r²SCAN+rVV10 gives gadolinium- and cerium-doped Pca2_1 HfO2 with the two dopants on 12.5% and 6.25% of the cation sites respectively and 3.12% of the O sites vacant for charge compensation (unstressed, disorder represented by a single Hf26Gd4Ce2O62 quasirandom cell) (remark: the polar phase is strongly distorted) a mean Bader charge of Gd of 2.20 e, a mean Bader charge of Hf of 2.73 e, a mean Bader charge of Ce of 2.41 e and a mean Bader charge of O of -1.36 e.
r²SCAN+rVV10 gives polar o-Hf0.5Zr0.5O2 co-doped with cation-site Gd (6.25%) and anion-site F (3.12%) (unstressed, disorder represented by a single Hf15Zr15Gd2O62F2 quasirandom cell) a mean Bader charge of Gd of 2.23 e, a mean Bader charge of Hf of 2.73 e, a mean Bader charge of Zr of 2.69 e, a mean Bader charge of O of -1.36 e and a mean Bader charge of F of -0.82 e.
r²SCAN+rVV10 gives P42/nmc HfO2 containing 6.25 cation% Gd, 3.12 cation% Si and compensating vacancies on 1.56% of O sites (unstressed, disorder represented by a single Hf29Gd2SiO63 quasirandom cell) (remark: the tetragonal cell is distorted, and is tetragonal only on average) a mean Bader charge of Gd of 2.22 e, a mean Bader charge of Hf of 2.73 e, a mean Bader charge of Si of 3.29 e and a mean Bader charge of O of -1.38 e.
r²SCAN+rVV10 predicts that Gd-doped m-ZrO2 (P21/c), 6.25 cat% Gd, with 1.56% compensating O vacancies (polar-phase (001) in-plane lattice, ε∥ = +2%, this phase in its lowest-energy epitaxial orientation, single quasirandom Zr30Gd2O63 supercell) has a mean Bader charge of Gd of 2.20 e, a mean Bader charge of Zr of 2.68 e and a mean Bader charge of O of -1.35 e.
r²SCAN+rVV10 predicts that polar o-Hf0.5Zr0.5O2 with 6.25% of the cations replaced by Gd and 1.56% of the O sites left vacant as compensation ((001) epitaxial film, -3% biaxial strain, alloy modeled by one Hf15Zr15Gd2O63 SQS) has a mean Bader charge of Gd of 2.19 e, a mean Bader charge of Hf of 2.72 e, a mean Bader charge of Zr of 2.68 e and a mean Bader charge of O of -1.35 e.
r²SCAN+rVV10 gives P42/nmc Hf0.5Zr0.5O2 containing 12.5 cation% Gd, 6.25 cation% Ti and compensating vacancies on 3.12% of O sites (unstressed, disorder represented by a single Hf13Zr13Gd4Ti2O62 quasirandom cell) (remark: the tetragonal cell is distorted, and is tetragonal only on average) a mean Bader charge of Gd of 2.21 e, a mean Bader charge of Hf of 2.73 e, a mean Bader charge of Zr of 2.69 e, a mean Bader charge of Ti of 2.30 e and a mean Bader charge of O of -1.35 e.
r²SCAN+rVV10 predicts that gadolinium and tantalum co-doped tetragonal-phase ZrO2 (P42/nmc), at 6.25% and 6.25% of cation sites, respectively (unstressed, disorder represented by a single Zr28Gd2Ta2O64 quasirandom cell) has a mean Bader charge of Gd of 2.22 e, a mean Bader charge of Zr of 2.70 e, a mean Bader charge of Ta of 3.00 e and a mean Bader charge of O of -1.34 e.
r²SCAN+rVV10 predicts that gadolinium-doped tetragonal HfO2 (space group P42/nmc) with Gd on 6.25% of its cation sites and compensating vacancies on 1.56% of its O sites (polar-phase (001) in-plane lattice, ε∥ = -2%, this phase in its lowest-energy epitaxial orientation, single quasirandom Hf30Gd2O63 supercell) has a mean Bader charge of Gd of 2.22 e, a mean Bader charge of Hf of 2.73 e and a mean Bader charge of O of -1.37 e.
r²SCAN+rVV10 gives dual cation-doped m-Hf0.5Zr0.5O2 (P21/c) with Gd on 12.5% and Ce on 6.25% of cation sites and charge-compensating vacancies on 3.12% of O sites (unstressed, disorder represented by a single Hf13Zr13Gd4Ce2O62 quasirandom cell) a mean Bader charge of Gd of 2.21 e, a mean Bader charge of Hf of 2.71 e, a mean Bader charge of Zr of 2.67 e, a mean Bader charge of Ce of 2.38 e and a mean Bader charge of O of -1.35 e.
r²SCAN+rVV10 predicts that gadolinium-doped tetragonal ZrO2 (space group P42/nmc) with Gd on 6.25% of its cation sites and compensating vacancies on 1.56% of its O sites (unstressed, disorder represented by a single Zr30Gd2O63 quasirandom cell) has a mean Bader charge of Gd of 2.22 e, a mean Bader charge of Zr of 2.69 e and a mean Bader charge of O of -1.35 e.
r²SCAN+rVV10 gives monoclinic (P21/c) ZrO2 with Gd on 6.25% of the cation sites, Sc on 6.25% of the cation sites and compensating vacancies on 3.12% of the O sites (stress-free, one quasi-random Zr28Gd2Sc2O62 cell) a mean Bader charge of Gd of 2.21 e, a mean Bader charge of Zr of 2.68 e, a mean Bader charge of Sc of 2.11 e and a mean Bader charge of O of -1.35 e.
r²SCAN+rVV10 gives monoclinic (P21/c) ZrO2 with Gd on 12.5% of the cation sites and F on 6.25% of the anion sites (stress-free, one quasi-random Zr28Gd4O60F4 cell) a mean Bader charge of Gd of 2.22 e, a mean Bader charge of Zr of 2.68 e, a mean Bader charge of O of -1.35 e and a mean Bader charge of F of -0.81 e.
r²SCAN+rVV10 predicts that gadolinium- and scandium-doped Pca2_1 Hf0.5Zr0.5O2 with the two dopants on 6.25% and 6.25% of the cation sites respectively and 3.12% of the O sites vacant for charge compensation (unstressed, disorder represented by a single Hf14Zr14Gd2Sc2O62 quasirandom cell) (remark: the polar phase is strongly distorted) has a mean Bader charge of Gd of 2.22 e, a mean Bader charge of Hf of 2.72 e, a mean Bader charge of Zr of 2.68 e, a mean Bader charge of Sc of 2.13 e and a mean Bader charge of O of -1.36 e.
r²SCAN+rVV10 predicts that tetragonal (P42/nmc) HfO2 with Gd on 12.5% of the cation sites and compensating vacancies on 3.12% of the O sites (clamped to the polar phase's (001) plane at 0% biaxial strain, in its own lowest orientation, one quasi-random Hf28Gd4O62 cell) (remark: the tetragonal cell is distorted, and is tetragonal only on average) has a mean Bader charge of Gd of 2.22 e, a mean Bader charge of Hf of 2.73 e and a mean Bader charge of O of -1.37 e.
r²SCAN+rVV10 predicts that gadolinium and niobium co-doped Hf0.5Zr0.5O2, antipolar orthorhombic phase (Pbca), at 12.5% and 12.5% of cation sites, respectively (unstressed, disorder represented by a single Hf12Zr12Gd4Nb4O64 quasirandom cell) has a mean Bader charge of Gd of 2.20 e, a mean Bader charge of Hf of 2.73 e, a mean Bader charge of Zr of 2.69 e, a mean Bader charge of Nb of 2.87 e and a mean Bader charge of O of -1.33 e.
r²SCAN+rVV10 gives P42/nmc ZrO2 containing 6.25 cation% Gd, 3.12 cation% Ce and compensating vacancies on 1.56% of O sites (unstressed, disorder represented by a single Zr29Gd2CeO63 quasirandom cell) a mean Bader charge of Gd of 2.22 e, a mean Bader charge of Zr of 2.69 e, a mean Bader charge of Ce of 2.42 e and a mean Bader charge of O of -1.35 e.
r²SCAN+rVV10 predicts that monoclinic (P21/c) Hf0.5Zr0.5O2 with Gd on 6.25% of the cation sites, Ti on 3.12% of the cation sites and compensating vacancies on 1.56% of the O sites (stress-free, one quasi-random Zr15Hf14Gd2TiO63 cell) has a mean Bader charge of Gd of 2.20 e, a mean Bader charge of Hf of 2.72 e, a mean Bader charge of Zr of 2.68 e, a mean Bader charge of Ti of 2.31 e and a mean Bader charge of O of -1.35 e.
r²SCAN+rVV10 predicts that dual cation-doped m-Hf0.5Zr0.5O2 (P21/c) with Gd on 12.5% and Ge on 6.25% of cation sites and charge-compensating vacancies on 3.12% of O sites (unstressed, disorder represented by a single Hf13Zr13Gd4Ge2O62 quasirandom cell) has a mean Bader charge of Gd of 2.21 e, a mean Bader charge of Hf of 2.71 e, a mean Bader charge of Zr of 2.68 e, a mean Bader charge of Ge of 2.49 e and a mean Bader charge of O of -1.35 e.
r²SCAN+rVV10 gives the P21/c monoclinic phase of Hf0.5Zr0.5O2 with Gd dopants on 3.12% of cation sites and Ta co-dopants on 3.12% (unstressed, disorder represented by a single Hf15Zr15GdTaO64 quasirandom cell) a mean Bader charge of Gd of 2.19 e, a mean Bader charge of Hf of 2.72 e, a mean Bader charge of Zr of 2.68 e, a mean Bader charge of Ta of 3.04 e and a mean Bader charge of O of -1.35 e.
r²SCAN+rVV10 predicts that tetragonal (P42/nmc) HfO2 with Gd on 3.12% of the cation sites, Sc on 3.12% of the cation sites and compensating vacancies on 1.56% of the O sites (stress-free, one quasi-random Hf30GdScO63 cell) (remark: the tetragonal cell is distorted, and is tetragonal only on average) has a mean Bader charge of Gd of 2.22 e, a mean Bader charge of Hf of 2.73 e, a mean Bader charge of Sc of 2.11 e and a mean Bader charge of O of -1.37 e.
r²SCAN+rVV10 predicts that polar o-HfO2 with 12.5% of the cations replaced by Gd and 3.12% of the O sites left vacant as compensation (unstressed, disorder represented by a single Hf28Gd4O62 quasirandom cell) has a mean Bader charge of Gd of 2.21 e, a mean Bader charge of Hf of 2.72 e and a mean Bader charge of O of -1.37 e.